{"compound": "GaMn2Pt5", "space_group": "Pbam, no. 55", "system": "(201)-oriented surface", "method": "DFT (r2SCAN)", "WF [eV]": 5.02}
{"compound": "HfIrV", "space_group": "Imma, no. 74", "system": "(121)-oriented surface", "method": "DFT (r2SCAN)", "WF [eV]": 4.06}
{"compound": "Al2Ta", "space_group": "I41/amd, no. 141", "system": "(116)-oriented surface", "method": "the study of adsorption in HSE06 (starting from r2SCAN's structures)", "hydrogen adsorption energy calculated with the HSE06 hybrid functional [eV]": -0.594}
{"compound": "HgO24Pb23", "space_group": "Amm2, no. 38", "system": "(010)-oriented surface", "method": "r2SCAN+rVV10", "surface energy per unit area [J m⁻²]": 0.85}
{"compound": "Ge2O6Si", "space_group": "Ibam, no. 72", "method": "TASK", "calculated direct–fundamental bandgap difference (TASK) [eV]": 0.05}
{"compound": "NbW4", "space_group": "C2/m", "system": "(111) surface", "method": "DFT (r2SCAN)", "surface energy per unit area [J m⁻²]": 3.28}
{"compound": "N2Ti5", "space_group": "C2/c, no. 15", "method": "DFT (r2SCAN)", "modulus of rigidity (G) [GPa]": 97, "E-modulus [GPa]": 247}
{"compound": "BiO9Ta3", "space_group": "P21/m, no. 11", "method": "hybrid DFT (HSE06)", "calculated band gap Eg [eV]": 4.27}
{"compound": "O48Pb15RuZr16", "space_group": "P1, no. 1", "system": "(10-1)-oriented surface", "method": "DFT (r2SCAN)", "surface energy per unit area [J m⁻²]": 0.85}
{"compound": "La3YO6", "space_group": "R-3", "method": "r2SCAN+U, at the ground state's structure", "estimated energy of the trivalent cerium 5d state below the bottom of the conduction band [eV]": -0.04}
{"compound": "Mg5Tc2", "space_group": "P63/mmc, no. 194", "method": "DFT (r2SCAN)", "calculated band gap Eg [eV]": 0.00}
{"compound": "rhombohedral GaLaO3", "space_group": "R-3c, no. 167", "system": "start: r²SCAN", "method": "GW (G0W0 from r2SCAN)", "calculated band gap Eg [eV]": 5.95, "measured": "GaLaO3 (orthorhombic perovskite, Pnma): band gap = 4.4 eV"}
{"compound": "monoclinic Li2O3Sn", "space_group": "C2/c, no. 15", "method": "hybrid DFT (HSE06)", "calculated smallest valence-to-conduction band separation at the same k-point [eV]": 5.23, "calculated E_gap with SO coupling [eV]": 5.10}
{"compound": "CMg2Sc2", "space_group": "R-3m, no. 166", "method": "DFT (r2SCAN)", "bulk modulus K [GPa]": 60}
{"compound": "PbTb5Te4", "space_group": "I4/m, no. 87", "system": "(130)-oriented surface", "method": "r2SCAN+rVV10", "WF [eV]": 3.30}
{"compound": "Ge2Ni3Y", "space_group": "C2/m, no. 12", "method": "DFT (r2SCAN)", "bulk modulus K [GPa]": 143}
{"compound": "Ga5La3O12", "space_group": "Ia-3d, no. 230", "method": "DFT-PBEsol", "formation energy from the elements [eV atom⁻¹]": -2.56}
{"compound": "Cu2PTi", "space_group": "I41/amd, no. 141", "system": "(116)-oriented surface", "method": "DFT (r2SCAN)", "WF [eV]": 4.51}
{"compound": "Ag2SbTe3", "space_group": "Immm, no. 71", "method": "r2SCAN+rVV10", "bulk modulus K [GPa]": 62}
{"compound": "YZrFe4", "space_group": "F-43m", "method": "DFT (r2SCAN)", "bulk modulus K [GPa]": 118}
{"compound": "Bi6MoO12", "space_group": "R-3, no. 148", "method": "r2SCAN, of the electrons alone, at long wavelengths", "RI": 2.565, "optical anisotropy Δn": 0.029}
{"compound": "GeSc4Te4", "space_group": "R-3m, no. 166", "method": "DFT (r2SCAN)", "formation energy from the elements [eV atom⁻¹]": -1.29}
{"compound": "MgCd2Se3", "space_group": "Imm2", "method": "G0W0 with spin-orbit coupling", "calculated band gap Eg [eV]": 2.44}
{"compound": "CuHf35", "space_group": "P-6m2, no. 187", "system": "no spin", "method": "DFT (r2SCAN)", "average volume per atom [Å³ per atom]": 22.0}
{"compound": "Cd2MgSe4Zn", "space_group": "I-4, no. 82", "method": "DFT (r2SCAN)", "modulus of rigidity (G) [GPa]": 19, "E-modulus [GPa]": 50}
{"compound": "MgSeTe2Zn2", "space_group": "Cmc21, no. 36", "method": "r2SCAN+rVV10", "average volume per atom [Å³ per atom]": 27.6}
{"compound": "MgS2Zn", "space_group": "I-42d, no. 122", "method": "r2SCAN+rVV10", "net spin moment [μ_B/atom]": 0.00}
{"compound": "InTa2Ti2", "space_group": "I4/mmm, no. 139", "system": "face: (1 0 5)", "method": "a learned potential, on slabs that it relaxed and DFT didn't", "average surface energy of the equilibrium crystal shape from slabs relaxed with a machine-learned potential rather than DFT [J m⁻²]": 2.25, "area fraction of the dominant facet family in the Wulff shape (MLIP-relaxed slabs, no DFT relaxation) [%]": 22, "flatness of the Wulff polyhedron based on surface slabs relaxed only with a machine-learned force field": 1.188, "equilibrium morphology elongation (slabs optimised with an ML potential, not with DFT)": 1, "Wulff shape sphericity (MLIP-relaxed slabs, no DFT relaxation)": 0.95, "Wulff area fraction of {105} from slabs relaxed with a machine-learned potential and not with DFT [%]": 8}
{"compound": "Hf3O8Zr", "space_group": "I-42m, no. 121", "method": "hybrid DFT (HSE06)", "calculated smallest valence-to-conduction band separation at the same k-point [eV]": 6.19}
{"compound": "SrRh4As12", "space_group": "Im-3", "system": "(100) surface", "method": "DFT (r2SCAN)", "surface energy per unit area [J m⁻²]": 0.67}
{"compound": "NbO(AsO4)", "space_group": "P4/n", "method": "r2SCAN+rVV10", "formation energy from the elements [eV atom⁻¹]": -2.15}
{"compound": "Cd2Hg2MgSe5", "space_group": "C2, no. 5", "method": "r2SCAN+rVV10", "average volume per atom [Å³ per atom]": 28.1}